slab model of the tetragonal Hf0.5Zr0.5O2 (100) surface (P42/nmc, free-standing, 8 cation layers), indexed on a 3.6 × 3.6 × 5.2 Å cell, Hf and Zr in alternate planes, with 3 × (O added as a peroxide) on each face per 37 Å² cell | r2SCAN+rVV10 (remark: not checked against measurements; it may have no barrier to the lower form; only metastable) | mean bond length of peroxide O bound to 3 cations (at the face with the higher vacuum level): 2.20 Å | mean Bader charge of peroxide O bound to 3 cations (at the face with the higher vacuum level): -0.80 e